Computed values

compound & space group & system & theory & result \\
\hline
trigonal MoWC & P3m1 & - & revPBE & resistivity times mean free path, ρλ (in the basal plane) 9.084 10⁻¹⁶ Ω m²; resistivity times mean free path, ρλ (along c) 6.447 10⁻¹⁶ Ω m² \\
hexagonal AgLi & P-6m2 & lattice parameters set to LiPt values & PBEsol & resistivity times mean free path, ρλ (in the basal plane) 7.656 10⁻¹⁶ Ω m²; resistivity times mean free path, ρλ (along c) 9.860 10⁻¹⁶ Ω m² \\
NiAl & P-6m2 & - & PBE & resistivity times mean free path, ρλ (in the basal plane) 14.30 10⁻¹⁶ Ω m²; resistivity times mean free path, ρλ (along c) 6.509 10⁻¹⁶ Ω m² \\
beta-Sn & - & at 2 GPa & PBE & resistivity times mean free path, ρλ (in the basal plane) 7.803 10⁻¹⁶ Ω m²; resistivity times mean free path, ρλ (along c) 9.351 10⁻¹⁶ Ω m² \\
tetragonal SnP & I4mm & - & PBEsol & resistivity times mean free path, ρλ (in the basal plane) 8.951 10⁻¹⁶ Ω m²; resistivity times mean free path, ρλ (along c) 41.95 10⁻¹⁶ Ω m² \\
anti-NiAs-type NbN & - & - & r2SCAN & resistivity times mean free path, ρλ (in the basal plane) 28.88 10⁻¹⁶ Ω m²; resistivity times mean free path, ρλ (along c) 19.95 10⁻¹⁶ Ω m² \\
hcp Y & P63/mmc & - & r2SCAN & resistivity times mean free path, ρλ (in the basal plane) 16.44 10⁻¹⁶ Ω m²; resistivity times mean free path, ρλ (along c) 6.363 10⁻¹⁶ Ω m² \\
fcc Ca & Fm-3m & -1% biaxial strain in the (111) plane & PBE+D4 & resistivity times mean free path, ρλ (in the basal plane) 12.09 10⁻¹⁶ Ω m²; resistivity times mean free path, ρλ (along c) 12.97 10⁻¹⁶ Ω m² \\
body-centered cubic V & - & +1.5% [001] uniaxial strain & PBEsol & resistivity times mean free path, ρλ (in the basal plane) 3.376 10⁻¹⁶ Ω m²; resistivity times mean free path, ρλ (along c) 3.437 10⁻¹⁶ Ω m²; energy relative to the unstrained cell 1.249 meV/atom; uniaxial stress, positive in tension 2.391 GPa \\
B2 CoAl & Pm-3m & +1.6% biaxial strain in the (001) plane & LDA & resistivity times mean free path, ρλ (in the basal plane) 14.81 10⁻¹⁶ Ω m²; resistivity times mean free path, ρλ (along c) 18.95 10⁻¹⁶ Ω m² \\
rhombohedral MoTiGe & R3m & - & PBEsol & resistivity times mean free path, ρλ (in the basal plane) 21.18 10⁻¹⁶ Ω m²; resistivity times mean free path, ρλ (along c) 23.03 10⁻¹⁶ Ω m² \\
alpha-Ti & P63/mmc & - & revPBE & resistivity times mean free path, ρλ (in the basal plane) 12.41 10⁻¹⁶ Ω m²; resistivity times mean free path, ρλ (along c) 9.843 10⁻¹⁶ Ω m² \\
WIr2Cu & P4/mmm & on the lattice of WIr2Al & PBEsol & resistivity times mean free path, ρλ (in the basal plane) 5.492 10⁻¹⁶ Ω m²; resistivity times mean free path, ρλ (along c) 8.205 10⁻¹⁶ Ω m² \\
tetragonal AgTi & P4/nmm & - & PBEsol & resistivity times mean free path, ρλ (in the basal plane) 11.29 10⁻¹⁶ Ω m²; resistivity times mean free path, ρλ (along c) 19.12 10⁻¹⁶ Ω m² \\
Nb & Im-3m & +1.5% biaxial strain in the (001) plane, other dimensions held & optB86b-vdW & resistivity times mean free path, ρλ (in the basal plane) 3.945 10⁻¹⁶ Ω m²; resistivity times mean free path, ρλ (along c) 3.874 10⁻¹⁶ Ω m² \\
trigonal PdTe2 & P-3m1 & (0001)-plane biaxial strain: +1.2% & PBEsol & resistivity times mean free path, ρλ (in the basal plane) 11.67 10⁻¹⁶ Ω m²; resistivity times mean free path, ρλ (along c) 14.52 10⁻¹⁶ Ω m²; energy relative to the unstrained cell 2.580 meV/atom; mean in-plane stress, positive in tension 1.442 GPa \\
L12 Pt3Sc & - & +4.5% [001] uniaxial strain & PBEsol & resistivity times mean free path, ρλ (in the basal plane) 10.13 10⁻¹⁶ Ω m²; resistivity times mean free path, ρλ (along c) 10.79 10⁻¹⁶ Ω m²; energy relative to the unstrained cell 20.45 meV/atom; uniaxial stress, positive in tension 9.518 GPa \\
trigonal NbAlCN & P3m1 & - & r2SCAN & resistivity times mean free path, ρλ (in the basal plane) 11.54 10⁻¹⁶ Ω m²; resistivity times mean free path, ρλ (along c) 18.59 10⁻¹⁶ Ω m² \\
AlB2-type VB2 & P6/mmm & - & PBEsol & resistivity times mean free path, ρλ (in the basal plane) 7.592 10⁻¹⁶ Ω m²; resistivity times mean free path, ρλ (along c) 6.315 10⁻¹⁶ Ω m² \\
tetragonal Al2CuIr & P4/mmm & - & PBEsol & resistivity times mean free path, ρλ (in the basal plane) 16.91 10⁻¹⁶ Ω m²; resistivity times mean free path, ρλ (along c) 8.506 10⁻¹⁶ Ω m²; Poisson's ratio (Hill average) 0.303; longitudinal speed of sound in a polycrystal 5.436 km/s; transverse speed of sound in a polycrystal 2.890 km/s; elastic Debye temperature 407.6 K \\
hexagonal close-packed Li & - & - & PBE & resistivity times mean free path, ρλ (in the basal plane) 9.354 10⁻¹⁶ Ω m²; resistivity times mean free path, ρλ (along c) 9.980 10⁻¹⁶ Ω m² \\
gamma-TiAl & P4/mmm & - & r2SCAN & resistivity times mean free path, ρλ (in the basal plane) 8.497 10⁻¹⁶ Ω m²; resistivity times mean free path, ρλ (along c) 10.70 10⁻¹⁶ Ω m² \\
tetragonal AlTa & P4/mmm & - & PBEsol & resistivity times mean free path, ρλ (in the basal plane) 15.84 10⁻¹⁶ Ω m²; resistivity times mean free path, ρλ (along c) 8.919 10⁻¹⁶ Ω m² \\
rhombohedral NbTiCN & R3m & - & r2SCAN & resistivity times mean free path, ρλ (in the basal plane) 7.182 10⁻¹⁶ Ω m²; resistivity times mean free path, ρλ (along c) 13.64 10⁻¹⁶ Ω m² \\